Compound & System & Theory & Remark & Result \\
\hline
clean Rh(111) single-crystal surface & ordered monolayer of the phosphonic acid C11H23O3P (R-PO(OH)2 → RPO3H* + ½ H2, R = undec-10-enyl), packing density 4.02 molecules/nm², 1 per supercell & BEEF-vdW on rev-vdW-DF2 geometries & this kind of calculation missed its lab check; such changes were mostly too negative & change in work function on coating -1.26 eV \\
clean β-Ga$_{2}$O$_{3}$(010) & ordered monolayer of the carboxylic acid C7H6O2 (R-COOH → RCOO* + H*, R = phenyl, H* on a surface anion), packing density 4.37 molecules/nm², 3 per supercell & optB88-vdW on rev-vdW-DF2 geometries & this kind of calculation missed its lab check; such changes were mostly too negative & change in work function on coating (the step in the vacuum level, with no band bending) -2.16 eV \\
bare SnO$_{2}$(110) in the rutile structure & ordered monolayer of the sulfonic acid C8H18O3S (R-SO3H → RSO3* + H*, R = octyl, H* on a surface anion), packing density 2.33 molecules/nm², 1 per supercell & BEEF-vdW on rev-vdW-DF2 geometries & this kind of calculation missed its lab check; sensitive to the slab's thickness; such changes were mostly too negative & change in work function on coating (the step in the vacuum level, with no band bending) -1.17 eV \\
adsorbate-free monoclinic ZrO$_{2}$(001) surface & ordered monolayer of the amine C6H7N (R-NH2 → RNH2*, R = phenyl), packing density 3.73 molecules/nm², 1 per supercell & BEEF-vdW on rev-vdW-DF2 geometries & this kind of calculation missed its lab check; such changes were mostly too negative; the surface may rebuild to a lower form & change in work function on coating (the step in the vacuum level, with no band bending) -1.66 eV \\